monoclinic VW3O8 (Cm) was studied in PBE+U, where its electronic density of states near the Fermi level (within about 0.4 eV) equals 0.343 states/eV per atom. Within revTPSS, indium on a lattice site in nickel (12.5% In-doped) is found to have an electronic density of states near the Fermi level (within about 0.4 eV) of 1.181 states/eV per atom, a spin polarization near E_F of -48.11 % and a maximum spin magnetic moment on a single atom of 0.545 Bohr magnetons. Molybdenum incorporated on the tungsten sublattice in orthorhombic WVN2 (Pmm2) (sublattice concentration 1/8) was studied in PBE, where its electronic density of states near the Fermi level (within about 0.4 eV) equals 0.445 states/eV per atom. A neutral native platinum interstitial in fluorite-type platinum dialuminide (48-atom simulation cell) was studied in rev-vdW-DF2, where its electronic density of states near the Fermi level (within about 0.4 eV) equals 0.355 states/eV per atom. L10 NiCu was studied in PBE (remark: doubtful), where its electronic density of states near the Fermi level (within about 0.4 eV) equals 1.170 states/eV per atom, its direction-averaged Drude plasma frequency equals 5.654 eV, its in-plane Drude plasma frequency equals 5.912 eV, its c-axis Drude plasma frequency equals 5.098 eV, its (ρλ)_avg over directions equals 6.802 10⁻¹⁶ Ω m² and its bulk resistivity × MFP, basal plane equals 6.016 10⁻¹⁶ Ω m². Within PBEsol, antimony incorporated on the silicon sublattice (8-fold site) in tetragonal Mg4LaSi3 (P4/mmm) (sublattice concentration 1/12) is found to have an electronic density of states near the Fermi level (within about 0.4 eV) of 0.338 states/eV per atom. Within PBE, orthorhombic In2ZrN3 (Immm) is found to have an electronic density of states near the Fermi level (within about 0.4 eV) of 0.358 states/eV per atom, a direction-averaged Drude plasma frequency of 3.643 eV and a (ρλ)_avg over directions of 17.66 10⁻¹⁶ Ω m². Within PBEsol, manganese incorporated on the iron sublattice in hexagonal Co5Fe (P-6m2) (25% Mn-doped) (remark: doubtful) is found to have an electronic density of states near the Fermi level (within about 0.4 eV) of 1.182 states/eV per atom, a spin polarization near E_F of -19.06 %, a cell spin magnetic moment of 32.55 Bohr magnetons and a maximum spin magnetic moment on a single atom of 2.181 Bohr magnetons. A neutral Pd vacancy (next to 3 Au, 2 In, 3 Pd and 3 Sn) in Pd3AuInSn (P3m1) (36-atom cell) was studied in r2SCAN, where its electronic density of states near the Fermi level (within about 0.4 eV) equals 0.368 states/eV per atom. Within r²SCAN+rVV10, Zn substituting for Al (next to 4 N) in Ga4Al2N5P (P3m1) (1 in 8) is found to have an electronic density of states near the Fermi level (within about 0.4 eV) of 0.035 states/eV per atom. A neutral Hf vacancy in HfZrSe3Te (P3m1) (24-atom cell) was studied in rev-vdW-DF2, where its electronic density of states near the Fermi level (within about 0.4 eV) equals 0.323 states/eV per atom. Within PBEsol, monoclinic NiCo3Si2 (Pm) is found to have an electronic density of states near the Fermi level (within about 0.4 eV) of 0.885 states/eV per atom, a spin polarization near E_F of -10.48 % and a maximum spin magnetic moment on a single atom of 0.393 Bohr magnetons.